Computed values

At the r2SCAN ΔSCF on r2SCAN+rVV10 geometries level, a surface Hf atom (bonded to 7 O, and to O of the adsorbate; 1.8 Å below the adsorbate-free surface's top heavy atom) beside adsorbed atomic O on hydroxylated monoclinic HfO2(-111), with 2.3 terminal OH and 2.3 bridging OH per nm² (coverage 0.76 per nm²) (remark: its lab check passed, but had no case like this; less sure for a transition metal in a compound) shows a Hf 4f7/2 chemical shift referenced to the substrate's own Hf 4f7/2 line of 0.15 eV, an initial-state term of ΔE_B(Hf 4f7/2) relative to the substrate line of 0.00 eV and a Hf 4f7/2 final-state shift vs. the substrate line of 0.15 eV.